the reaction NH* → H* + N* on Al/Co-terminated CoAl(110) precovered with 6.6 Al(CH3) per nm² (slab area 0.91 × 10⁻¹⁴ cm² per cell) was studied in r2SCAN+rVV10//rev-vdW-DF2 (remark: not checked against measurements; an adsorbed state may be short-lived; the slab's lower magnetic state isn't used), where its reaction energy at infinite separation of the adsorbed species equals 0.33 eV.
Within LC-ωPBE-D3(BJ)/SMD//B3LYP-D4, aqueous-phase silicon–nitrogen bond scission by two HF in silicon nitride modeled as the Si(NH2)2(OH)-N(SiH3)2 cluster (1 M pre-complexed etchant, +3 explicit H2O, associative route, alternative to the lowest route found) (remark: this method missed its lab check; the vibrations don't confirm a saddle; ωB97M-V's Si-N barriers are far below those from measured etch rates) is found to have a Gibbs free energy of activation ΔG‡ at 25 °C for the greatest climb from the reactants or any previously reached minimum of 82.4 kJ/mol.